First-principles data

r2SCAN gives Co substituting for Cu in CaCu2SiS4 (space group I-42m) (1 in 8) a lattice constant a of 5.910 Å, a lattice constant c of 8.907 Å, a mean distance from the doped site to its 4 nearest neighbours of 2.300 Å and a change in volume per atom of -0.574 %. r2SCAN predicts that Mo substituting for Al in WAlO4 (space group C2/m) (1 in 8) (remark: doubtful: the cells may differ in a second way, such as a distortion that only some of them made, so their differences needn't come from the stated change) has a lattice constant a of 9.201 Å, a lattice constant b of 5.739 Å, a lattice constant c of 4.598 Å, a mean distance from the doped site to its 6 nearest neighbours of 2.051 Å and a change in volume per atom of 2.121 %. PBEsol gives substitutional molybdenum on the antimony site in Y6Sb2As3Te (space group P-1, no. 2) (sublattice concentration 1/6) a lattice constant a of 4.112 Å, a lattice constant b of 8.487 Å, a lattice constant c of 9.452 Å and a change in volume per atom of -0.870 %. r2SCAN gives substitutional bismuth on the platinum site in PtN2 (platinum dinitride) (space group Pa-3, no. 205) (sublattice concentration 1/8) a lattice constant a of 4.911 Å, a mean distance from the doped site to its 6 nearest neighbours of 2.281 Å and a change in volume per atom of 5.784 %. HSE06 gives substitutional nitrogen on the oxygen site (next to 1 Fe) in K2NaFeO3 (space group Cmme, no. 67) (sublattice concentration 1/12) a lattice constant a of 6.222 Å, a lattice constant b of 10.99 Å, a lattice constant c of 6.713 Å, a mean distance from the doped site to its nearest neighbour of 1.731 Å and a change in volume per atom of 0.294 %. HSE06 gives Na2SrSnCl6 (space group R3, no. 146) a lattice constant a of 7.226 Å and a lattice constant c of 19.14 Å. r2SCAN predicts that substitutional aluminum on the magnesium site in MgZrN2 (space group Pnma, no. 62) (sublattice concentration 1/8) has a lattice constant a of 6.391 Å, a lattice constant b of 4.482 Å, a lattice constant c of 7.311 Å, a mean distance from the doped site to its 5 nearest neighbours of 2.053 Å and a change in volume per atom of -1.445 %. r2SCAN predicts that substitutional tellurium on the arsenic site in BaGe2As2 (space group P4_2mc, no. 105) (sublattice concentration 1/16) has a lattice constant a of 7.898 Å, a lattice constant c of 8.694 Å, a mean distance from the doped site to its 2 nearest neighbours of 2.672 Å and a change in volume per atom of 0.826 %. r2SCAN predicts that Tl substituting for In in Mg4Pd3In (space group P4/mmm) (25% Tl) has a lattice constant a of 4.422 Å, a lattice constant c of 7.032 Å, a mean distance from the doped site to its 12 nearest neighbours of 3.021 Å and a change in volume per atom of 0.537 %. PBEsol predicts that substitutional gallium on the silicon site (site 1 of 3) in TiCo6Si6 (space group P-31m, no. 162) (sublattice concentration 1/18) has a lattice constant a of 4.811 Å, a lattice constant c of 7.432 Å, a mean distance from the doped site to its 6 nearest neighbours of 2.372 Å and a change in volume per atom of 0.598 %. r2SCAN gives RbK2Br3 (space group P-3m1, no. 164) a lattice constant a of 4.743 Å, a lattice constant c of 11.65 Å, a density of 2.951 g/cm³, a mean distance to the nearest neighbour of 3.338 Å and a mean distance from Rb to its 6 nearest neighbours of 3.434 Å. PBEsol gives As substituting for Si (site 1 of 4) in MnFe3Si8 (space group P4/mmm) (12.5% As) a lattice constant a of 2.721 Å, a lattice constant c of 20.42 Å, a mean distance from the doped site to its 5 nearest neighbours of 2.390 Å and a change in volume per atom of 2.449 %. r2SCAN+D3(BJ) predicts that C substituting for Se in cinnabar-type HgSe (space group P3221) (1 in 12) has a lattice constant a of 4.201 Å, a lattice constant c of 9.664 Å, a mean distance from the doped site to its 2 nearest neighbours of 2.135 Å and a change in volume per atom of -6.068 %. r2SCAN predicts that substitutional silicon on the gallium site in Ni3Zn3Ga (space group R-3m, no. 166) (sublattice concentration 1/4) has a lattice constant a of 7.941 Å, a lattice constant c of 4.936 Å, a mean distance from the doped site to its 6 nearest neighbours of 2.361 Å and a change in volume per atom of -0.634 %. r2SCAN gives Ca substituting for K (site 1 of 2) in KSe (space group P-62m) (1 in 18) a lattice constant a of 8.857 Å, a lattice constant c of 5.963 Å, a mean distance from the doped site to its 6 nearest neighbours of 2.990 Å and a change in volume per atom of -2.654 %. r2SCAN predicts that Ag substituting for Mo in wolframite-type MgMoO4 (space group P2/c) (25% Ag) has a lattice constant a of 4.660 Å, a lattice constant b of 5.659 Å, a lattice constant c of 4.985 Å, a mean distance from the doped site to its 4 nearest neighbours of 1.982 Å and a change in volume per atom of 0.679 %. r2SCAN predicts that Pd substituting for Cu in Cu2ZnGeTe4 (space group I-42m) (12.5% Pd) has a lattice constant a of 6.016 Å, a lattice constant c of 12.09 Å, a mean distance from the doped site to its 4 nearest neighbours of 2.608 Å and a change in volume per atom of 0.520 %. r2SCAN gives Au5In (space group P2/m) a lattice constant a of 4.156 Å, a lattice constant b of 4.146 Å, a lattice constant c of 6.612 Å, a density of 16.82 g/cm³, a mean distance to the nearest neighbour of 2.914 Å and a β of the conventional cell of 107.7 °. r2SCAN predicts that Cd2HgSe3 (space group P2_1, no. 4) has a lattice constant a of 4.354 Å, a lattice constant b of 7.106 Å and a lattice constant c of 11.49 Å. r2SCAN gives Mo substituting for Ir in IrAl3 (space group P63/mmc) (25% Mo) a lattice constant a of 4.265 Å, a lattice constant c of 7.934 Å, a mean distance from the doped site to its 11 nearest neighbours of 2.694 Å and a change in volume per atom of 2.171 %. r2SCAN gives La2Au4GaSi3 (space group P-4m2, no. 115) a lattice constant a of 4.386 Å and a lattice constant c of 10.36 Å. r2SCAN gives substitutional zirconium on the tantalum site in TaNb2Al (space group P4/mmm, no. 123) (sublattice concentration 1/8) a lattice constant a of 3.407 Å, a lattice constant c of 6.046 Å, a mean distance from the doped site to its 14 nearest neighbours of 3.061 Å and a change in volume per atom of 0.673 %. r2SCAN predicts that Mg6CdZnS8 (space group P4/mmm, no. 123) has a lattice constant a of 5.235 Å and a lattice constant c of 10.42 Å. r2SCAN+D3(BJ) predicts that WV3Se8 (space group Cm, no. 8) has a lattice constant a of 12.80 Å, a lattice constant b of 3.317 Å, a lattice constant c of 11.55 Å, a density of 6.637 g/cm³, a mean distance to the nearest neighbour of 2.486 Å and a β of the conventional cell of 98.79 °. r2SCAN predicts that substitutional rhenium on the iridium site in IrO2 (iridium(IV) oxide) (space group P4_2/mnm, no. 136) (sublattice concentration 1/8) has a lattice constant a of 4.504 Å, a lattice constant c of 3.159 Å, a mean distance from the doped site to its 6 nearest neighbours of 1.947 Å and a change in volume per atom of 0.634 %. r2SCAN gives Sr2Au4ZnGe3 (space group P-4m2, no. 115) a lattice constant a of 4.489 Å and a lattice constant c of 10.57 Å. PBEsol predicts that a (100)-oriented film of AgAlO2 (silver aluminium oxide) (≈11-Å-thick layer) has a lattice constant a of 5.447 Å, a lattice constant b of 8.788 Å, a mean distance to the nearest neighbour of 1.852 Å and a height between the outermost atoms of 9.336 Å. r2SCAN predicts that In4P3As (space group P3m1, no. 156) has a lattice constant a of 4.204 Å and a lattice constant c of 13.81 Å. r2SCAN gives Pb substituting for In in Ni3AuInBi (space group P3m1) (1 in 6) a lattice constant a of 4.459 Å, a lattice constant c of 5.470 Å, a mean distance from the doped site to its 11 nearest neighbours of 2.833 Å and a change in volume per atom of 0.834 %. r2SCAN predicts that ilmenite-type zinc metasilicate has a lattice constant a of 4.754 Å and a lattice constant c of 13.79 Å. In the lab, ZnSiO3 (R-3) shows a = 4.746, c = 13.757 Å (ilmenite). r2SCAN gives substitutional zinc on the palladium site (next to 8 Ni and 4 Pd) in PtPd3Ni4 (space group C2/m, no. 12) (sublattice concentration 1/12) (remark: doubtful: the cells may differ in a second way, such as a distortion that only some of them made, so their differences needn't come from the stated change) a lattice constant a of 5.375 Å, a lattice constant b of 5.377 Å, a lattice constant c of 7.657 Å and a change in volume per atom of -0.367 %. PBEsol gives Sn2BN (space group P2_1/m, no. 11) a lattice constant a of 3.334 Å, a lattice constant b of 3.176 Å, a lattice constant c of 11.95 Å, a density of 6.953 g/cm³, a mean distance to the nearest neighbour of 2.128 Å and a mean distance from Sn to its 5 nearest neighbours of 2.562 Å.